First-principles data

r²SCAN run on Au1 Cu1 Hf2 Sc4 (space group No. 47), superlattice, 2/2 stacking finished: average nearest-neighbor distance around Au (CN = 12) = 3.014 Å
r²SCAN run on Ag3 Au3 Sn2 (space group No. 25), superlattice, 1/1 stacking finished: average nearest-neighbor distance around Au (CN = 12) = 3.008 Å
r²SCAN run on VAgAu (space group Cm), 1 + 1 superlattice finished: average nearest-neighbor distance around Au (CN = 12) = 2.859 Å, average nearest-neighbor distance around Ag (CN = 12) = 2.860 Å
r²SCAN run on AgAuCu2Co2Sn2 (space group Pmmm), 1 + 1 superlattice (remark: doubtful: the cells may be in different spin or electronic states, so their differences needn't come from the stated change) finished: average nearest-neighbor distance around Au (CN = 12) = 2.764 Å